DFT results

[r²SCAN] ScInO3 (space group R-3), (10-17) surface: surface formation energy = 1.5 J/m^2
[HSE06+D3] tetragonal lanthanum orthovanadate: net spin moment = 0.0 μ_B/atom
[r²SCAN, from the optical spectrum] orthorhombic HfTiN (hafnium titanium nitride) (space group Cmmm, orthorhombic): plasma frequency of the conduction electrons = 3.81 eV
[r²SCAN] Cu2Ga2SeS3 (space group C2): mass per unit volume = 4.74 g/cm³, ΔE vs. competing phases = 5 meV per atom, E_coh = 3.78 eV atom⁻¹
[r²SCAN] tetragonal RbSrNb2O6 (rubidium strontium niobium oxide) (space group P4/mmm, tetragonal): mass per unit volume = 5.75 g/cm³, ΔE vs. competing phases = -21 meV per atom, E_coh = 6.19 eV atom⁻¹, DOS at the Fermi level = 0.20 per eV per atom
[r²SCAN+rVV10] SbTe5 (space group P2/m): shear elastic modulus = 9 GPa, elastic modulus (E) = 24 GPa
[r²SCAN] TaCuAl (space group Amm2), (100) surface: surface formation energy = 2.3 J/m^2
[the bands' velocities (r²SCAN, with PBEsol's spin-orbit correction)] hexagonal HfTaAlC (hafnium tantalum aluminum carbide) (space group P-6m2, hexagonal): r²SCAN intraband plasma frequency with spin-orbit coupling correction, if any = 3.44 eV
[r²SCAN+rVV10] orthorhombic intermetallic YCuIn2 (space group Cmcm, orthorhombic): net spin moment = 0.0 μ_B/atom
[PBEsol with the coupling to phonons] trigonal LaAlGe2 (lanthanum aluminum germanide) (space group P-3m1, trigonal): Sommerfeld coefficient = 7.32 mJ/(mol K²)
[r²SCAN] calcite-type gallium orthoborate: phononic thermal conductivity κph parallel to the crystallographic a axis at 300 K from the BTE at the r2SCAN level = 16.93 W/m-K, κL along b at 300 K (r2SCAN, phonon BTE) = 16.93 W/m-K, κL along c at 300 K (r2SCAN-BTE) = 17.53 W/m-K, phonon mean free path at 50% cumulative lattice thermal conductivity at 300 K (BTE, r2SCAN) = 38.9 nm, r2SCAN-BTE orientationally averaged lattice thermal conductivity at 300 K in the isotopically pure limit = 17.47 W/m-K, τ_4ph⁻¹/τ_tot⁻¹ for heat-carrying modes (r2SCAN-BTE, T = 300 K) = 3.0 %
[DD-r²SCANH with spin-orbit coupling] PtSi3P2 (space group P1): calculated bandgap = 0.9 eV